DFT results

formula & space group & case & theory & remark & result \\
\hline
NbSbP2O10 & P4mm & - & r2SCAN meta-GGA & - & lowest optical phonon at the zone centre (negative if imaginary) -86.28 cm⁻¹; mean electronic relative permittivity 3.693; long-wavelength refractive index (mean over directions) 1.922; birefringence (extraordinary less ordinary index) 0.016 \\
CoTeI & Pmmn & at 3 GPa & r2SCAN+rVV10 & - & volume 24.0 Å³ per atom \\
ScCu2GaO4 & P-3m1 & at 8 gigapascals & DFT (PBEsol) & - & volume 11.2 Å³ per atom \\
BaAsH & P21/m & - & PBEsol+SOC & - & lowest optical phonon at the zone centre (negative if imaginary) 49.16 cm⁻¹ \\
RbAu2SbSe4 & I222 & at 1.5 gigapascals & DFT-LDA & - & volume 26.7 Å³ per atom \\
AlTaO4 & Cmmm & - & RS-DDH & - & calculated smallest direct gap 4.058 eV \\
Ir4Co & R-3m & - & AM05 & - & net moment 0.34 μB per atom \\
N2SeS2O2 & C2/c & at 1.5 gigapascals & HSE06+D3(BJ) & - & volume 16.2 Å³ per atom \\
PbTiO3 & R3m & cell parameters taken from PbHfO3 & HSE06 hybrid DFT & - & calculated band gap 3.88 eV \\
NaLi3Te2 & P-4m2 & - & PBEsol+D3 & - & energy of formation -0.98 eV per atom \\
ScCo3C & Pm-3m & - & r2SCAN meta-GGA & - & energy of formation -0.19 eV per atom \\
LuGaNb2O8 & Cm & - & HSE06+BSE & doubtful & binding energy of the lowest direct exciton 0.730 eV; energy of the lowest bright exciton 4.499 eV; refractive index at 589 nm with excitons 2.158 \\